DFT results

Task: estimate the r2SCAN+U shifted to the HSE06 gap result for CaV2O4 (P1).
Answer: calculated onset–gap separation (E_onset − E_gap) 0.41 eV, E_onset (direct absorption, α = 10/μm) 3.51 eV, α at 589 nm (direct transitions only) 0.00 per μm and ideal solar cell efficiency for a 0.5 μm thick absorber with direct absorption only 12.1 %